First-principles data

Ti5Mn4Co (space group P4/mmm), (110) surface, 6.2 Å film by r²SCAN (remark: doubtful) => N(E) within ~0.2 eV of EF 0.962 states/eV per atom, spin polarisation of the electronic states near the Fermi level -31.56 %, maximum site-projected spin moment 3.327 Bohr magnetons
(110)-oriented tetragonal W3GeSi5 surface (space group I4mm), 4.6 Å thick layer by optB88-vdW => N(E) within ~0.2 eV of EF 0.756 states/eV per atom
(100)-oriented tetragonal CaMnSb2 surface (space group P4/nmm), 6.4 Å thick layer by mBEEF (remark: not the ground state) => N(E) within ~0.2 eV of EF 0.511 states/eV per atom, spin polarisation of the electronic states near the Fermi level 38.79 %, maximum site-projected spin moment 3.119 Bohr magnetons
(11-20)-oriented trigonal ordered Sr0.5Ca0.5AuGa surface (space group P-3m1), 9.1 Å thick layer by vdW-DF3-opt2 => N(E) within ~0.2 eV of EF 0.561 states/eV per atom
(001)-oriented tetragonal Cu2Al surface (space group I4_1/amd), 22.2 Å thick layer by GGA-PBEsol => N(E) within ~0.2 eV of EF 0.290 states/eV per atom
monoclinic TaW2S6 (space group Cm), nanosheet, 2-layer by rVV10 => N(E) within ~0.2 eV of EF 0.337 states/eV per atom
(110)-oriented tetragonal Ti4MnRh3 surface (space group P4/mmm), 4.2 Å thick layer by HSE => N(E) within ~0.2 eV of EF 0.552 states/eV per atom
orthorhombic V2Pt (space group Fmmm) by GGA-PBEsol (remark: doubtful: it relaxed to a cell whose proportions differ from the given one's by over 8%) => N(E) within ~0.2 eV of EF 1.183 states/eV per atom, avg. Fermi velocity vF 2.871 10⁵ m/s
(001)-oriented tetragonal CaAg4P2 surface (space group P4_2/mnm), 6.1 Å thick layer by r²SCAN => N(E) within ~0.2 eV of EF 0.175 states/eV per atom
Mo3MnAl2C2 (space group P3m1), (11-20) surface, 5.9 Å film by GGA-PBEsol => N(E) within ~0.2 eV of EF 0.809 states/eV per atom, spin polarisation of the electronic states near the Fermi level -7.59 %, maximum site-projected spin moment 2.289 Bohr magnetons
(001)-oriented monoclinic Cu2RhSe4 surface (space group P2/m), 11.4 Å thick layer by HSE => N(E) within ~0.2 eV of EF 0.267 states/eV per atom
Nb2Cu, (101) surface slab, thickness ~8 Å, Li replacing the outermost Cu atoms by HSE => N(E) within ~0.2 eV of EF 0.675 states/eV per atom
LaAgCu (space group C2/m) by WC => N(E) within ~0.2 eV of EF 0.687 states/eV per atom
(010)-oriented monoclinic Sc6Se2S3 surface (space group C2/m), 11.0 Å thick layer by GGA-PBEsol => N(E) within ~0.2 eV of EF 0.686 states/eV per atom
(0001)-oriented trigonal Pt7Ag2 surface (space group P-31m), 6.9 Å thick layer by WC (remark: doubtful) => N(E) within ~0.2 eV of EF 1.420 states/eV per atom
monoclinic Ba2In3Bi2 (space group C2/m) by GGA-PBEsol => N(E) within ~0.2 eV of EF 0.461 states/eV per atom, shear modulus (VRH average) 11.66 GPa, modulus of elasticity (Hill average) 31.48 GPa, Poisson's ratio (Voigt–Reuss–Hill average) 0.349, longitudinal sound velocity vl (polycrystalline) 2.592 km/s, vt (polycrystal) 1.247 km/s
CaIr2B2, (010) surface slab, thickness ~9 Å, Sr replacing the outermost Ca atoms by HSE => N(E) within ~0.2 eV of EF 0.310 states/eV per atom
(11-20)-oriented hexagonal Ca5ZnPb3 surface (space group P6_3/mcm), 9.4 Å thick layer by r2SCAN+SOC => N(E) within ~0.2 eV of EF 0.650 states/eV per atom
(100)-oriented orthorhombic TaNi5 surface (space group Cmmm), 5.4 Å thick layer by r²SCAN => N(E) within ~0.2 eV of EF 1.095 states/eV per atom
tetragonal TaWSi4 (space group P4/mmm) by HSE => N(E) within ~0.2 eV of EF 0.172 states/eV per atom
Fe2PdNi (space group I4/mmm), (100) surface, 7.2 Å film by r²SCAN => N(E) within ~0.2 eV of EF 0.666 states/eV per atom, spin polarisation of the electronic states near the Fermi level -64.26 %, maximum site-projected spin moment 3.323 Bohr magnetons
trigonal Mg2In7 (space group P-31m) by r2SCAN+SOC (remark: doubtful: the k-mesh, or the interpolation on it, may be too coarse) => N(E) within ~0.2 eV of EF 0.263 states/eV per atom
(100)-oriented tetragonal Zr4RhGe surface (space group I422), 13.1 Å thick layer by rev-vdW-DF2 => N(E) within ~0.2 eV of EF 1.069 states/eV per atom
VMo (space group P4/nmm) by HSE => N(E) within ~0.2 eV of EF 0.622 states/eV per atom, avg. Fermi velocity vF 6.673 10⁵ m/s
(11-20)-oriented rhombohedral Ag6Cu surface (space group R-3), 3.7 Å thick layer by r²SCAN => N(E) within ~0.2 eV of EF 0.282 states/eV per atom
(110)-oriented tetragonal VFeGa surface (space group I4mm), 14.1 Å thick layer by HSE => N(E) within ~0.2 eV of EF 0.510 states/eV per atom
(100)-oriented orthorhombic CaRuGa2 surface (space group Pnma), 3.7 Å thick layer by r2SCAN+SOC => N(E) within ~0.2 eV of EF 0.755 states/eV per atom
HfMnIrRh (space group F-43m), (110) surface, 8.9 Å film by HISS => N(E) within ~0.2 eV of EF 0.361 states/eV per atom, spin polarisation of the electronic states near the Fermi level -1.11 %, maximum site-projected spin moment 4.473 Bohr magnetons
tetragonal MgZr2Ti (space group P4/mmm) by GGA-PBEsol => N(E) within ~0.2 eV of EF 0.934 states/eV per atom, shear modulus (VRH average) 36.88 GPa, modulus of elasticity (Hill average) 95.58 GPa, C11 153.2 GPa, C12 34.01 GPa, C13 60.02 GPa
V3Ru2 (space group P4/mmm), (110) surface, 6.3 Å film by GGA-PBEsol (remark: doubtful) => N(E) within ~0.2 eV of EF 1.156 states/eV per atom
monoclinic CaLa2Ni4Ga2 (space group C2/m) by HSE => N(E) within ~0.2 eV of EF 0.483 states/eV per atom
(10-11)-oriented rhombohedral MgNi4P2 surface (space group R-3m), 9.7 Å thick layer by HSE12 => N(E) within ~0.2 eV of EF 0.332 states/eV per atom